Compound	Space group	Case	Theory	Remark	Result
SnV₂	I4/mmm	-2% biaxial strain in the (100) plane	PET-OMat-S (machine-learned potential)	-	strain energy per atom 9.106 meV/atom; average in-plane normal stress (+ tensile, − compressive) -4.636 GPa
Pt2ZnB	Imma	-	PBEsol	-	atomic volume 13.7 Å³/atom
HfO₈SiSn₂	Cmmm	-	HSE06	-	theoretical direct band gap 4.088 eV
Ca₄PbTe₅	I4/mmm	at 1 GPa	r2SCAN	-	theoretical E_gap 1.59 eV
Zn2NF	I41/amd	-	LDA	-	enthalpy of formation -0.97 eV/atom
YAl2	P6/mmm	+2% biaxial strain in the (0001) plane	MS-B86bl	-	atomic volume 21.6 Å³/atom
AsAu₂	Fm3̄m	-	r2SCAN	-	crystallographic density Dx 12.83 g/cc; mean nearest-neighbour distance 2.701 angstrom; lattice parameter a 6.238 angstrom; average nearest-neighbor distance at the 4-coordinate Au site 2.701 angstrom
BaLaO₆RuSr	R3	-1.5% uniaxial strain along [11-20]	MACE-MPA-0 (machine-learned potential)	not the ground state	lowest Γ-point phonon frequency excluding acoustic modes (imaginary reported as negative) 67.00 cm-1
Zr2NiPb	P21/m	on the lattice of Zr2NiGe	vdW-DF-C09	-	density of electronic states g(E) within roughly 0.2 eV on either side of the Fermi level 0.958 states/eV per atom
CuV₃Zn	I4mm	-	r2SCAN+SOC	-	atomic volume 13.0 Å³/atom
CF₂N₂Sr₂	P3̄m1	-0.5% uniaxial strain along [1-100]	optPBE-vdW	-	lowest Γ-point phonon frequency excluding acoustic modes (imaginary reported as negative) 67.30 cm-1
VSe2	P63/mmc	on the lattice of VS2	BEEF-vdW	-	total magnetic moment per atom 0.30 μ_B/atom